Formula & Symmetry & Theory & Result \\
\hline
CaMg$_{2}$Pd$_{9}$ & P4/mmm, tetragonal & r²SCAN & Ca 3d partial density of states at the Fermi level per eV per Ca atom 0.16; Pd 4d partial density of states at the Fermi level per eV per Pd atom 0.95 \\
Y$_{3}$Ag$_{3}$SnSe$_{8}$ & R$\bar{3}$m, rhombohedral & r²SCAN+rVV10 & Ag 4d partial density of states at the Fermi level per eV per Ag atom 0.045; Y 4d partial density of states at the Fermi level per eV per Y atom 0.012; Sn 5s partial density of states at the Fermi level per eV per Sn atom 0.018; Sn 5p partial density of states at the Fermi level per eV per Sn atom 0.001; Se 4p partial density of states at the Fermi level per eV per Se atom 0.064 \\
FePdPt$_{2}$ & P4/mmm, tetragonal & r²SCAN & Fe 3d partial density of states at the Fermi level per eV per Fe atom 0.76; Pd 4d partial density of states at the Fermi level per eV per Pd atom 0.59; Pt 5d partial density of states at the Fermi level per eV per Pt atom 0.41 \\
Cu$_{6}$Au & R$\bar{3}$m, rhombohedral & r²SCAN & Cu 3d partial density of states at the Fermi level per eV per Cu atom 0.10; Au 5d partial density of states at the Fermi level per eV per Au atom 0.088 \\
ScMgIn & P3m1, trigonal & r²SCAN & Sc 3d partial density of states at the Fermi level per eV per Sc atom 0.95; In 5s partial density of states at the Fermi level per eV per In atom 0.035; In 5p partial density of states at the Fermi level per eV per In atom 0.29 \\
ScCo6Ge4 & P-6m2 & r²SCAN & Sc 3d partial density of states at the Fermi level per eV per Sc atom 0.40; Co 3d partial density of states at the Fermi level per eV per Co atom 0.79; Ge 4s partial density of states at the Fermi level per eV per Ge atom 0.034; Ge 4p partial density of states at the Fermi level per eV per Ge atom 0.19 \\
BaFeIrP$_{2}$ & I$\bar{4}$m2, tetragonal & r²SCAN & Ba 5d partial density of states at the Fermi level per eV per Ba atom 0.54; Fe 3d partial density of states at the Fermi level per eV per Fe atom 1.25; Ir 5d partial density of states at the Fermi level per eV per Ir atom 0.68; P 3p partial density of states at the Fermi level per eV per P atom 0.32 \\
KPtS2O9 & P-1 & r²SCAN & Pt 5d partial density of states at the Fermi level per eV per Pt atom 0.89; S 3p partial density of states at the Fermi level per eV per S atom 0.002; O 2p partial density of states at the Fermi level per eV per O atom 0.22 \\